Calculated properties

| compound | space group | case | theory | remark | result |
|---|---|---|---|---|---|
| monoclinic tungsten trioxide | P2₁/c | substitutional Br impurity at the O site, on the 4e site with 2 W neighbours at a mean 1.97 Å | r2SCAN with HSE06 band edges | a charge may not be stable; the host's gap is unsure; this method missed its lab check | (+/3+) level relative to the valence band maximum 1.36 eV; (+/3+) level's depth below the conduction band minimum 1.74 eV |
| the reaction SiH4* → SiH3* + H* on Si-terminated CoSi2(111) precovered with 2.7 Me-amd per nm² | - | 1.49 nm² cell, Me-amd: N,N'-dimethylacetamidinate | r2SCAN+rVV10//rev-vdW-DF2 | the same calculation in rev-vdW-DF2 missed its lab check on clean surfaces' barriers; the layer rearranges into a lower form than its reference; the layer has a lower arrangement that the search missed; counts from the reactant's rearranged layer | ETS − EIS, with the adsorbed reactant as initial state 0.47 eV; reverse activation barrier from the separately adsorbed products 1.60 eV |
| diffusion of the N vacancy along the Σ5 (310)[001] symmetric tilt grain boundary in rock-salt ZrN | - | - | GGA-PBEsol | not checked against measurements | E_segr vs the same defect in bulk ZrN (<0 = bound) -0.45 eV |
| α-cristobalite SiO₂(101) surface with 4.9 single silanol groups/nm² | - | reaction O-H* + BEt3 → O-BEt2* + C2H6 (first ligand exchange), 1.63 nm² cell | transition-state theory on HSE06-D3(BJ)//r2SCAN+rVV10 | r2SCAN+rVV10 missed its lab check on barriers | decadic logarithm of the unimolecular rate constant (s⁻¹) for reaction of the adsorbed complex at 100 °C 0.2; decadic logarithm of the unimolecular rate constant (s⁻¹) for reaction of the adsorbed complex at 200 °C 2.7; decadic logarithm of the unimolecular rate constant (s⁻¹) for reaction of the adsorbed complex at 300 °C 4.3; decadic logarithm of the unimolecular rate constant (s⁻¹) for reaction of the adsorbed complex at 400 °C 5.5 |
| subsurface N interstitial at the Si-terminated PtSi(011) surface | - | axes b < a < c, 1.3 N atoms/nm², most stable site up to 2.37 Å deep | r2SCAN+rVV10 on rescaled rev-vdW-DF2 geometries | the same calculation in rev-vdW-DF2 missed its lab check on pure metals; a whole plane shifted sideways, so it may depend on the slab's size; reference state: metastable, as a structure with a displaced host atom lies lower | energy relative to the adsorbed state N* -0.27 eV |
| non-crystalline Ga-Zn oxide of metal composition Ga:Zn = 1:1 | - | Ga atom (neighbours O at 1.82, 1.84, 1.85 and 1.85 Å; nearest metal Ga at 2.94 Å; 2.8 Å from the defect) at interstitial H (charge +1; as a hydroxyl; nearest metals Ga at 2.4 Å, Zn at 2.7 Å, Ga at 2.8 Å, Zn at 2.8 Å and Ga at 3.4 Å) | r²SCAN | not checked against measurements; a learned potential made the glass; without the cell's charged background, about 0.2 eV higher per unit of positive charge; with the core hole its sign may differ | Ga 1s binding energy shift in the initial-state approximation, relative to the Ga mean in the pristine film 0.27 eV; initial-state ΔBE(Ga 1s) vs. the same atom without the defect 0.55 eV |
| GaN(10-10) surface passivated with one fluorine atom on every top-layer gallium and one hydrogen atom on every top-layer nitrogen | - | etch step *GaF + *NH + HF(g) + H2O(g) → *GaF-F + *NH-H + H2O(g) (HF splitting its H-F bond over GaF and NH, with H2O as the proton's relay), 0.99 nm² cell | r2SCAN+rVV10 | the saddle covers only a later part of the step | ZPE correction to the activation energy from the adsorbed state -0.09 eV; zero-point correction to the barrier measured from the separated reactants 0.09 eV |
| gaseous Re(OH)4 | - | name: tetrahydroxorhenium | G0W0@ωB97X-D3(BJ)//ωB97X-D3(BJ) | not checked against measurements | ionization energy of occupied level 1, counted from the highest, degenerate levels grouped 8.4 eV; ionization energy of occupied level 2, counted from the highest, degenerate levels grouped 8.7 eV; ionization energy of occupied level 3, counted from the highest, degenerate levels grouped 9.0 eV; ionization energy of occupied level 4, counted from the highest, degenerate levels grouped 11.7 eV; ionization energy of occupied level 5, counted from the highest, degenerate levels grouped 12.3 eV; ionization energy of occupied level 6, counted from the highest, degenerate levels grouped 12.5 eV |
| adsorbate-free In₂O₃(111) in the bixbyite structure | - | F atom (bonded to 2 In of the surface) of reacted XeF2 (split into FXe (on O) and F (on In)), coverage 0.56 per nm² | HSE06 ΔSCF on r2SCAN+rVV10 geometries | not checked against measurements; other products may be lower | F 1s core-level shift (CLS) from the line of F bound to Xe in gas-phase XeF₂ -2.69 eV |
| C dangling bond (backed by three Si, a C adatom over a second-layer C) with B in place of the C near the interface of SiO2 on the polar faces of 4H-SiC | - | 0.4 Å into the amorphous SiO2 from interface 1, the Si face, (0001), of 4H-SiC against SiO2 | HISS | one site in one model; the same calculation in HSE06 missed its lab check | Et − Ev (+2/0), 4H-SiC 0.43 eV |
| O overlayer of adatoms on Al-terminated Ni₂Al₃(10-11) | - | 1.21 nm² cell | rev-vdW-DF2 | not checked against measurements; the surface itself rearranges; lies above a mixture of thinner and denser layers in rev-vdW-DF2 | average formation energy per adsorbate with respect to O₂ gas, 8.3 adsorbates/nm² -4.41 eV; average formation energy per adsorbate with respect to O₂ gas, 10.8 adsorbates/nm² -4.38 eV |
| amorphous phase of In-Ga-Zn-O with 3:1:1 cation stoichiometry | - | O atom (neighbours Ga at 1.88 Å (which has 5 O), Zn at 1.95 Å (4 O), In at 2.11 Å (6 O); 2.21 Å from the defect) at an O vacancy (charge +2; the missing O was bonded to 1 In and 2 Ga; nearest metals Ga at 2.1 Å, Ga at 2.2 Å, In at 2.8 Å, In at 3.4 Å and In at 3.5 Å) | LAK with a full core hole on r2SCAN geometries | such values missed their lab check; a learned potential made the glass | change in oxygen K-edge X-ray absorption onset energy from that of the same atom without the defect 0.01 eV; O K-edge XANES centroid shift (same atom, with defect minus without) -0.28 eV |
| bare W(110) | - | O atom (in CO; bonded to C, and to W of the surface; one of 2 alike) of the adsorbed product of the step Co(C5H5)(CO)* → Co(C5H5)* + CO* (earlier: CoCp(CO)2 dissociates at its bond to CO), coverage 0.88 per nm² | r2SCAN ΔSCF on r2SCAN+rVV10 geometries | its lab check passed, but had no case like this; the product may have lower forms | O 1s core-level binding energy (CLBE, Fermi-level reference, aligned to one measured peak) 531.02 eV |
| Pt(111)-electrode/monoclinic HfO₂(010)/Pt(111)-electrode structure | - | added N atom (bonded to 3 Pt at 2.03 to 2.11 Å and 2 Hf at 2.36 to 2.74 Å; 1.2 Å outside the electrode's outer plane) at interstitial N (1.2 Å outside the electrode's outer plane) in a stack | r2SCAN ΔSCF | atoms' shifts narrowly missed their lab check; one small model of the interface; the oxide's binding energies are probably too high | N 1s XPS peak position in binding energy (EF = 0, calibrated to one measured peak) 397.36 eV |
| bare Cu2O(111) | - | O atom (bonded to C, and to 2 Cu of the surface) of intact adsorbed Mo(CO)6, coverage 0.81 per nm² | r2SCAN ΔSCF on r2SCAN+rVV10 geometries | not checked against measurements; another termination may be more stable; the surface is metastable, as it has a lower form; partly dissociated, with a bond stretched by over 18%; includes a rearrangement of the slab; a bond of the surface opens; less sure, as electrons probably drifted into a level that the hole pulls down | shift in O 1s binding energy from O bonded to C in gaseous hexacarbonylmolybdenum -3.32 eV; final-state (screening) part of the O 1s shift (relative to O bonded to C in gaseous hexacarbonylmolybdenum) -2.07 eV |
| cubic rhodium aluminide | Pm-3m | Cu impurity, rich limits set by the pure elements or spontaneous vacancies, ignoring other compounds | optB86b-vdW on r2SCAN geometries | the same calculation in r2SCAN missed its lab check | Rh-rich equilibrium activation enthalpy of diffusion via V_Al, with its most stable site as the zero of energy 2.37 eV; Q (V_Al mechanism, equilibrium, Al-rich, from the most stable site) 4.95 eV |
| InSb (F-43m) with C on 3.12% of the Sb sites (4.5×10²⁰ cm⁻³) | - | periodic array of neutral dopants, at the undoped r2SCAN+rVV10 lattice | r²SCAN | not checked against measurements | direction-averaged linear strain of the lattice at zero stress -0.750 %; lattice strain Δa/a0 normalised by the number of dopant atoms per unit volume -16.64 Å3; calculated Eg(strained) − Eg(unstrained) for the dopant-induced lattice strain alone 0.137 eV |
| reaction Al(N(CH3)2)2F* → Al(N(CH3)2)F* + N(CH3)2* on Al-terminated D023-ZrAl3(110) | - | - | r2SCAN+rVV10//rev-vdW-DF2 | this method puts whole depositions too far uphill | reaction energy at infinite separation of the adsorbed species -0.06 eV |
| Cu(hfac)2 adsorbed on Al/Cu-terminated η2-CuAl(001) (axes b < c < a) | - | hfac: hexafluoroacetylacetonate | detailed balance with unit sticking on RPBE//rev-vdW-DF2 | the same calculation in rev-vdW-DF2 missed its lab check on binding energies | base-10 logarithm of the desorption rate constant in s⁻¹ at 200 °C -8.3; base-10 logarithm of the desorption rate constant in s⁻¹ at 300 °C -3.5; base-10 logarithm of the desorption rate constant in s⁻¹ at 400 °C -0.2 |
| amorphous phase of In-Ga-Zn-O with 2:1:3 cation stoichiometry | - | Zn atom (bonded to 5 O; 2.74 Å from the defect) at interstitial H (charge -1; as a hydroxyl; nearest metals Zn at 2.2 Å, In at 2.4 Å, In at 2.6 Å, Zn at 2.7 Å and Zn at 2.8 Å) | r²SCAN | such values missed their lab check; a learned potential made the glass; it may ionize in a larger cell; metals trap two of the electrons, and in HSE06 such forms are almost never as stable as charge +1 | ⁶⁷Zn NMR quadrupolar coupling parameter C_Q 12.6 MHz; η (EFG) 0.70 |
| Sn in place of one Ti atom 1.0 Å below the Si-terminated C49-TiSi2(021) surface | - | axes a < c < b, Sn relaxes off the site | rev-vdW-DF2 | this method missed its lab check on pure metals; the real surface would probably be partly covered by its own adatoms; metastable, as the impurity lies lower away from the site | substitutional defect formation energy with chemical potentials from solid α-Sn and solid Ti 2.13 eV |
| amorphous phase of In-Ga-Zn-O with 2:3:1 cation stoichiometry | - | In atom (bonded to 6 O; 3.92 Å from the defect) at an O vacancy holding two H (charge 0; as two H on metals; the missing O was bonded to 1 In and 2 Ga; nearest metals In at 1.9 Å, Ga at 2.0 Å, Ga at 2.5 Å, Ga at 3.2 Å and Ga at 3.6 Å) | HSE06 on r2SCAN geometries | such values missed their lab check, which had only other elements; a learned potential made the glass; includes a lasting rearrangement of the glass | ¹¹⁵In quadrupolar coupling constant C_Q 276 MHz |
| periclase (magnesium oxide) | - | Al-Ti pair (Al_Mg–Ti_Mg), charge 0, spin 3/2, about C2v symmetry, nucleus: Ti with 6 O at 2.23 to 2.24 Å, part of the defect and with the most spin | HSE06 | not checked against measurements; the sign means little, as η is near 1 | ⁴⁷Ti quadrupolar coupling constant -11.2 MHz; quadrupole asymmetry parameter 0.98 |
| isolated Bi adatom on Rh(111) at an A step (square microfacet) | - | - | transition-state theory on RPBE with PBEsol's prefactor | the same calculation in r2SCAN+rVV10 missed its lab check on barriers; only a scale, as the barrier is under 3 kT | terrace hopping rate per path at 400 °C 7.5e+10 s⁻¹ |
| H-covered 2×2 InN(0001) with adsorbed N adatoms | - | reaction Al(CH3)3(g) + H* → Al(CH3)2* + CH4(g) (exchange with a surface group; the molecule's C atom bonds to the surface group's H atom, and the rest of the molecule stays on the surface) at a surface N adatom, 1.30 nm² cell | r2SCAN+rVV10 | not checked against measurements | activation barrier from an intermediate 1.76 eV; ΔE‡ measured from the infinitely separated reactants -0.85 eV; ΔE‡_rev (referenced to an intermediate) 1.13 eV |
| second transition state in the aqueous oxidation of the Ge-Si bond of Ge(SiH3)2(OH)-SiH3 (a cluster model of SiGe) by H2O2 with HCl | - | 3 further explicit waters, etchant at 1 mol/L, its parts already together, multistep oxidation; at this point: Ge-Si breaks | B3LYP-D4/C-PCM | - | distance between the central Ge and the leaving Si 2.575 Å; imaginary frequency (absolute value) 136 cm^-1 |
| Si vacancy with 2 added H atoms near the Si₄O₅N₂/Si(001) interface | - | 1.0 Å into the Si from interface 1 | HSE06 | one site in one model; one charge is only metastable; this method missed its lab check | (+2/+1) charge transition level above the Si VBM -0.13 eV; (-1/-2) charge transition level above the Si VBM 1.51 eV |
| thermal Mo(PF₃)₆/SiHCl₃/H₂ ALD of MoSi₂ on tetragonal MoSi₂(110) with Mo/Si termination | - | doses: 10 Pa for 2 s then 100 Pa for 10 s then 100 Pa for 10 s, with 5 s purges | a mean-field microkinetic model on optB88-vdW//rev-vdW-DF2 (worse than guessing on published processes) | this model missed its lab check; some by-products' volatility is assumed; no growth of MoSi2; that may be false, as this functional puts deposition too far uphill | net growth per cycle (GPC) of Mo at 400 °C 0.00 atoms/nm²; net growth per cycle (GPC) of Si at 400 °C 0.00 atoms/nm² |
| rutile TiO2 | P42/mnm | Ir on Ti's site, charge 0, spin 1/2, about C2h symmetry, nucleus: O with 1 Ir at 1.96 Å and 2 Ti at 1.97 to 1.98 Å, 1.96 Å from the atom with the most spin, mean of 2 alike | HSE06 | - | principal component of A(¹⁷O) with the smallest absolute value 7.87 MHz; oxygen-17 hyperfine interaction tensor eigenvalue with the middle absolute value 9.37 MHz; largest-magnitude principal value of the ¹⁷O hyperfine tensor -28.9 MHz; core-polarization contribution to the ¹⁷O isotropic hyperfine coupling constant 9.60 MHz |
| diamond-cubic germanium | Fd-3m | substitutional Co atom, at the measured lattice, charge 0, spin 1/2, about C3v symmetry, nucleus: Co with 4 Ge at 2.35 to 2.38 Å, part of the defect and with the most spin | PBEsol on HSE06 geometries | not checked against measurements; another electronic state than HSE06's; may be spin-contaminated | cobalt-59 electric quadrupole coupling constant eQV_zz/h -25.1 MHz |
| the gas-phase dissociation Zr(MeCp)Me → Zr(MeCp) + CH3 | - | - | CCSD(T)//ωB97X-D3(BJ) | not checked against measurements; a ground state's spin is unsure | 0 K bond dissociation energy 3.17 eV |
| amorphous Al2O3 on amorphous InGaZnO4 | - | O atom (bonded to 1 Zn at 1.99 Å and 3 In at 2.15 to 2.22 Å; 3.2 Å from the defect's centre; 3.0 Å into the amorphous InGaZnO4 from the interface) at an O vacancy with added N (charge +1; 0.1 Å into the amorphous InGaZnO4 from the interface) in a stack | PBEsol ΔSCF on HSE06 geometries | atoms' shifts narrowly missed their lab check; one small model of the interface; includes a wider rearrangement of the stack | O 1s XPS peak shift toward higher binding energy from the average position inside the amorphous InGaZnO₄ before the defect is introduced -0.08 eV; O 1s initial-state shift with respect to the average binding energy in the interior of the amorphous InGaZnO₄ without the defect -0.02 eV; screening contribution to the O 1s binding-energy shift with respect to the average inside the a-InGaZnO₄ without the defect -0.06 eV |